Within rVV10, CdMn2Br6 [P-31m] is found to have a second-order elastic constant C44 of 6.36 GPa, a maximum spin magnetic moment on a single atom of 4.522 μ_B and a Poisson's ratio (Voigt–Reuss–Hill average) of 0.306. The point defect La_{Ba} in CdCaBaAs2 [Cmc2_1, No. 36] (substituted fraction x = 1/6) was studied in vdW-DF3-opt1 (remark: doubtful: it includes the strain energy of another functional's geometry), where its substitution energy E_sub equals 0.54 eV. Within evGW@r²SCAN, PtBaO3 [P6_3mc, No. 186] is found to have a theoretical band-gap energy of 4.49 eV. InAl3P2As2 [Amm2] was studied in r²SCAN, where its volume equals 22.9 Å^3/atom. Within rVV10, a nanosheet of Sn3V2Se10 [C2/m, No. 12] (number of layers: 2) is found to have a magnetic moment per atom of 0.10 μB/atom. Pd3Ti5 [P4/mmm, No. 123] was studied in SevenNet-0 (machine-learned potential) (remark: doubtful: it relaxed to a cell whose proportions differ from the given one's by over 8%), where its volume equals 16.1 Å^3/atom. The (101) surface of HfTa4Si3 [I4/mcm] (4.5 Å film) was studied in HSE06 (remark: doubtful: it includes the strain energy of another functional's geometry), where its surface energy γ equals 2.11 J/m². Within r²SCAN+SOC, the (100) surface of Ta3V2C5 [C2/m] (4.4 Å film) is found to have a workfunction of 4.36 eV. Within HSE06, the point defect Te_{S} (site 3 of 3) in wurtzite-stannite HgCu2SiS4 (substituted fraction x = 1/16) is found to have an a-axis lattice constant of 7.707 Å, a unit cell dimension b of 6.570 Å, a c-axis length of 6.333 Å, an average distance from the dopant site to its 4 nearest neighbors of 2.585 Å and a relative change in volume per atom of 2.554 %. Within PBEsol, the Bi3SbTe6 (010) surface [P2_1/m, No. 11] (film thickness 8.6 Å) is found to have a theoretical band-gap energy of 0.82 eV. Within PBEsol, Co4V4SiGe3 [P-43m, No. 215] is found to have a Hill shear modulus of 99.26 GPa, a Young's modulus E in the Hill approximation of 255.4 GPa, a highest Γ-point phonon frequency of the simulation cell of 384.3 cm-1, a mixing enthalpy with respect to F-43m VCoSi and F-43m VCoGe of 0.335 meV atom⁻¹, a Poisson's ratio (Voigt–Reuss–Hill average) of 0.286 and an isotropic aggregate V_P of 6.821 km s⁻¹. The point defect Si_{C} in SrCF [C2/m, No. 12] (substituted fraction x = 1/8) was studied in r²SCAN, where its a-axis lattice constant equals 7.255 Å, its unit cell dimension b equals 4.124 Å, its c-axis length equals 7.435 Å, its mean nearest-neighbor distance d_NN of the dopant site equals 1.663 Å and its relative change in volume per atom equals 4.151 %. The point defect P_{Po} in LiNaPo [P4/nmm, No. 129] (substituted fraction x = 1/8) was studied in PET-MAD-S 1.6 (machine-learned potential), where its substitution energy E_sub equals 1.82 eV. Cs4CdZnPb2 [C2/m] was studied in r²SCAN, where its theoretical largest spacing between adjacent energy levels near the Fermi level equals 0.614 eV and its theoretical HOMO-LUMO energy gap ΔE_HL equals 0.614 eV. Within r²SCAN+rVV10, a neutral Se vacancy in Pt2S2SeTe [P2/m] (24-atom cell) is found to have an average DOS within approximately ±0.4 eV of the Fermi level of 0.322 states/eV per atom. SrPdF6 [R-3m] was studied in HSE06, where its theoretical minimum direct band gap equals 4.482 eV and its hole effective mass (harmonic mean over directions) equals 4.178 m_0. the GaTa4GeC2 (11-20) surface [P-6m2, No. 187] (film thickness 6.3 Å) was studied in r²SCAN, where its surface energy γ equals 2.51 J/m². Within PBEsol, the point defect Pd_{Cu} (site 1 of 3) in Cu3NiCo6 [P3m1, No. 156] (16.7% Pd substitution) is found to have an average DOS within approximately ±0.4 eV of the Fermi level of 0.962 states/eV per atom, a spin polarization ratio near the Fermi energy of -56.29 %, a total magnetic moment per cell of 20.59 μ_B and a maximum spin magnetic moment on a single atom of 1.732 μ_B. AlPt2Co3 [P4/mmm, No. 123] was studied in r²SCAN, where its a-axis lattice constant equals 2.713 Å, its c-axis length equals 10.60 Å, its volumetric mass density equals 12.64 g/cm3, its mean nearest-neighbour distance equals 2.583 Å and its shortest interatomic distance d_min equals 2.513 Å. TiRb2F5 [Immm, No. 71] was studied in PBEsol, where its volume equals 18.5 Å^3/atom. Ga2NiRh3 [P-3m1, No. 164] was studied in r²SCAN+rVV10, where its average DOS within approximately ±0.2 eV of the Fermi level equals 0.488 states/eV per atom, its spin polarization ratio near the Fermi energy equals -60.74 % and its maximum spin magnetic moment on a single atom equals 1.046 μ_B. Y substituting for Sr in Ba3Sr2Sb3 [P63/mcm] (1 in 12) was studied in r²SCAN, where its average DOS within approximately ±0.4 eV of the Fermi level equals 0.449 states/eV per atom. Within rVV10, a nanosheet of In2Bi2Sb2Te9 [Cm, No. 8] (number of layers: 2) is found to have a cleavage energy E_cl of 0.44 J/m². Mg substituting for Zn in Au3Ag2Zn2 [C2/m] (1 in 8) was studied in HSE06 (remark: doubtful: it includes the strain energy of another functional's geometry), where its substitution energy E_sub equals -0.70 eV.